Calculated properties

Compound; Space group; Functional; Unit cell dimension a [Å]; Length of lattice vector b [Å]; Length of lattice vector c [Å]; Mass per unit volume [g/cm3]; Average nearest-neighbor distance ⟨dNN⟩ [Å]
Sr2CdAsSb; Cmc21; HSE06; 4.588; 17.13; 8.035; 5.095; 2.932